BaSeP2O8 (C2/m, no. 12) by sX-LDA → computed energy gap 4.02 eV
ScBi3Se4TeS (Cm, no. 8) by HSE06 → computed energy gap 1.30 eV
CaPbSn2TeS3 (C2/m, no. 12) by HSE06 → computed energy gap 0.17 eV
CoPtZn2 (Fm-3m, no. 225), (1 1 0)-oriented surface, 10.4 Å slab by HSE06 → computed energy gap 0.00 eV
AuPd2InSn2 (P-3m1, no. 164), (11-20)-oriented surface, 6.8 Å slab by HSE06 → computed energy gap 0.00 eV
BaZn2Si2 (I4/mmm, no. 139), (1 0 0)-oriented surface, 6.7 Å slab by r2SCAN+SOC → computed energy gap 0.00 eV
NbVO5 (P2_1/m, no. 11) by LDA → computed energy gap 1.97 eV
ordered Mg0.5Zn0.5CN2 (P2/m, no. 10) by GW (G0W0 from HSE06) → computed energy gap 4.55 eV
HfNb2CN2 (I4mm, no. 107) by HSE06 → computed energy gap 0.00 eV
V2Se3 (P-1, no. 2), (0 1 0)-oriented surface, 13.2 Å slab by PBEsol+DMFT (remark: not the ground state) → computed energy gap 0.00 eV
ZrRh3Ge2 (P6_3/mmc, no. 194) by HSE06 → computed energy gap 0.00 eV
LaSeS (Cm, no. 8) by HSE06 → computed energy gap 2.28 eV
SrMgAgSn2 (I-4m2, no. 119), (1 0 0)-oriented surface, 6.9 Å slab by r2SCAN → computed energy gap 0.00 eV
CaBi2O4 (Fdd2, no. 43), (0 1 0)-oriented surface, 11.9 Å slab by HSE06 → computed energy gap 3.04 eV
zinc-blende gallium nitride (F-43m, no. 216) by PBEsol+SOC → computed energy gap 1.68 eV; vs observed: band gap = 3.3 eV (zincblende, 0 K, direct)
Cu2IrBr6 (R-3, no. 148) by r2SCAN+D3(BJ)-ATM → computed energy gap 0.00 eV
ordered MgSe0.5S0.5 (P4/mmm, no. 123) by WC → computed energy gap 2.17 eV
ordered Zn0.5Hg0.5Se0.5Te0.5 (C2, no. 5) by HSE06 → computed energy gap 0.87 eV
ordered MoSi0.5Ge1.5 (Cm, no. 8), (0 1 0)-oriented surface, 6.5 Å slab by HSE06 → computed energy gap 0.00 eV
Al5As2Sb3 (Cm) by r2SCAN+rVV10 → computed energy gap 1.21 eV
CaMgSb2 (Pmmn, no. 59), (1 0 0)-oriented surface, 6.5 Å slab by HISS → computed energy gap 0.00 eV
InGaSTe (P-3m1), sheet, 1 layer by r2SCAN+D3(BJ) → computed energy gap 0.44 eV
SrScCuTe3 (P21/m) by HSE06 → computed energy gap 0.93 eV
Pt2Fe2NiSi2 (Cm, no. 8) by HSE06 → computed energy gap 0.00 eV
TaWMo2P4 (P3m1), (11-20) surface, 8.1 Å film by HSE06 → computed energy gap 0.00 eV
MgScZn3 (Cmcm, no. 63), (0 0 1)-oriented surface, 6.5 Å slab by HSE06 → computed energy gap 0.00 eV
Mg2HfGa5 (I4/mmm), (100) surface, 6.0 Å film by HSE06 → computed energy gap 0.00 eV
LaAsS (Pnma, no. 62), (0 1 0)-oriented surface, 9.8 Å slab by HSEsol → computed energy gap 0.00 eV
Au3In2Bi2 (C2/m, no. 12), (1 1 0)-oriented surface, 12.2 Å slab by r2SCAN → computed energy gap 0.00 eV
B20 PdAl, (1 1 0)-oriented surface, 13.7 Å slab by v2-sregTM → computed energy gap 0.00 eV
Mg2PbS3, thin (11-20)-oriented layer, with a thickness of about 8 Å, orientation given in the ordered crystal's own axes by MS-PBEl → computed energy gap 1.85 eV
TiSiO4 (titanium orthosilicate) (P-42_1m, no. 113) by HSE06 → computed energy gap 3.40 eV